DFT results

compound & space group & case & functional & remark & result \\
\hline
V$_2$WS$_4$Te$_2$ & P3m1 & - & PBEsol+DMFT & - & largest lasting moment of a d shell in the paramagnet 0.564 μB; largest instantaneous moment of a d shell 1.836 μB; mass enhancement of the quasiparticles 1.524 \\
Ag$_2$PbSnO$_4$ & P$\bar{6}$m2 & - & PBEsol & - & volume 16.4 Å³ per atom \\
GaIn$_3$N$_2$Sb$_2$ & Pm & - & PBEsol & doubtful: the average over energy may be far from the value at the Fermi level itself, and can even change the other way & density of states within about 0.2 eV of the Fermi level 0.280 states/eV per atom \\
SnV$_2$S$_5$Te & P3m1 & biaxially strained by +1% in the (0001) plane & rev-vdW-DF2 & - & density of states within about 0.2 eV of the Fermi level 0.533 states/eV per atom; spin polarisation near the Fermi level -48.84 %; largest spin moment on one atom 0.712 μB; energy relative to the unstrained cell 2.061 meV/atom; mean in-plane stress, positive in tension 1.640 GPa \\
ordered In$_{0.2}$Sc$_{0.8}$N & I4/m & - & PBEsol & - & mean electron mass 0.55 electron masses \\
Hf2TeSe6 & P-31m & - & rev-vdW-DF2 & - & volume 26.0 Å³ per atom \\
Y$_5$Rh$_2$O$_{12}$ & C2/m & external pressure of 16 GPa & r²SCAN+rVV10 & - & calculated band gap 0.00 eV \\
La$_2$YAlO$_6$ & I4/m & - & HSE06 & - & calculated band gap 4.77 eV \\
C$_{16}$H$_8$Br$_8$GaS$_4$Se$_8$ & C2/c & under uniaxial strain of +0.5% in the [001] direction & HISS & - & calculated band gap 0.00 eV \\
CuInSb & I4mm & lattice parameters set to AgInSb values & PBEsol & doubtful & mean Fermi velocity 8.467 10⁵ m/s \\
C14 TaCo$_2$ & - & biaxially strained by +2.4% in the (10$\bar{1}$0) plane & PBEsol & - & density of states within about 0.4 eV of the Fermi level 1.482 states/eV per atom; energy relative to the unstrained cell 19.90 meV/atom; mean in-plane stress, positive in tension 10.68 GPa \\
ScBi2FeO6 & R-3 & on the lattice of TiBi2FeO6 & LDA+U & - & net moment 0.50 μB per atom \\